Crystal; Space group; Functional; Formation energy from the elements [eV per atom]
CuIn5Se8; P-42m; r2SCAN+rVV10; -0.63